First-principles data

C20H18O8 (P-1) by r²SCAN+rVV10 → shortest H–O bond length 1.01 Å, shortest C–H bond length 1.08 Å, shortest C–O bond length 1.23 Å
Cu6ZnAl5 (Immm) by r2SCAN meta-GGA → shortest Cu–Al bond length 2.55 Å, shortest Cu–Zn bond length 2.56 Å
LaAuSi3 (I4mm) by r2SCAN meta-GGA → closest Si–Si contact distance 2.49 Å, shortest Au–Si bond length 2.51 Å, shortest La–Si bond length 3.22 Å
Sr2ScZrO6 (P21/c) by r2SCAN meta-GGA → shortest Sc–O bond length 2.09 Å, shortest Zr–O bond length 2.09 Å, shortest Sr–O bond length 2.54 Å
BaGa4Al3 (P4/mmm) by r2SCAN meta-GGA → closest Ga–Ga contact distance 2.62 Å, shortest Ga–Al bond length 2.66 Å, shortest Ba–Ga bond length 3.49 Å
Y3Ni4 (Immm) by r2SCAN meta-GGA → closest Ni–Ni contact distance 2.27 Å, shortest Y–Ni bond length 2.80 Å
VPd6Sn (P4/mmm) by r2SCAN meta-GGA → closest Pd–Pd contact distance 2.73 Å, shortest V–Pd bond length 2.73 Å, shortest Pd–Sn bond length 2.79 Å
C12H20CuN10O6 (P-1) by r²SCAN+rVV10 → shortest N–H bond length 1.01 Å, shortest C–H bond length 1.08 Å, shortest O–N bond length 1.23 Å, shortest C–N bond length 1.30 Å, closest N–N contact distance 1.37 Å, shortest Cu–N bond length 1.94 Å